Simulation summary

MoPtZn (space group P4mm) by MS1 → formation enthalpy -0.25 eV atom⁻¹
InSbGeSe4 (space group R3m) by vdW-DF2 → formation enthalpy -0.36 eV atom⁻¹
NbRhGe (space group F4̄3m) by MS0 → formation enthalpy -0.70 eV atom⁻¹
Zr₆C₂N (space group P3̄1m) by optB88-vdW → formation enthalpy -0.90 eV atom⁻¹
Ag2Ni3Sn2 (space group R-3m) by HSE → formation enthalpy -0.08 eV atom⁻¹
VW₂C₂N (space group Amm2) by r²SCAN → formation enthalpy -0.50 eV atom⁻¹
HfTaIn4 (space group P4/mmm) by BLYP → formation enthalpy 0.08 eV atom⁻¹
Zr₂MnVPt₄ (space group Cmmm) by r²SCAN → formation enthalpy -0.86 eV atom⁻¹
Ta₂NbSnS₈ (space group Pmm2) by HSE06+D3(BJ) → formation enthalpy -0.95 eV atom⁻¹
Ge₃Sc₂SeTe₅ (space group R3m) by HSE (remark: doubtful: it includes the strain energy of another functional's geometry) → formation enthalpy -0.66 eV atom⁻¹
AgInSnTe3Se (space group P1) by HSE → formation enthalpy -0.36 eV atom⁻¹
Ta₂V₂WFe (space group P4mm) by PET-OMat-S (machine-learned potential) → formation enthalpy -0.07 eV atom⁻¹
CdNi₂AuN (space group P4/mmm) by GGA-PBEsol → formation enthalpy 0.14 eV atom⁻¹
Ti₃Mg₂ (space group R3̄m) by PET-OMat-S (machine-learned potential) → formation enthalpy 0.23 eV atom⁻¹
NbRu₃Si₄ (space group R3) by HSE → formation enthalpy -0.68 eV atom⁻¹
Zr2S (space group P-3m1) by HSE (remark: doubtful: it includes the strain energy of another functional's geometry) → formation enthalpy -1.25 eV atom⁻¹
YNi₃Cu₂ (space group P6/mmm) by BEEF-vdW → formation enthalpy -0.28 eV atom⁻¹
Mo₂PtRh (space group I4/mmm) by HSE → formation enthalpy -0.29 eV atom⁻¹
Sr₂CuAl (space group R3m) by GGA-PBEsol → formation enthalpy -0.11 eV atom⁻¹
Pb₂Sn₂HgTe₅ (space group Cm) by r2SCAN+SOC → formation enthalpy -0.29 eV atom⁻¹
CsIrS₂ (space group R3̄m) by PET-MAD-S 1.6 (machine-learned potential) → formation enthalpy -0.82 eV atom⁻¹
La3Tl3Se2STe3 (space group Cm) by r²SCAN → formation enthalpy -1.53 eV atom⁻¹
Rb2NaNbO4 (space group I-42m) by DFT-LDA (remark: doubtful: it includes the strain energy of another functional's geometry) → formation enthalpy -2.36 eV atom⁻¹
Zr3Te (space group P4/mmm) by GGA-PBEsol → formation enthalpy 0.20 eV atom⁻¹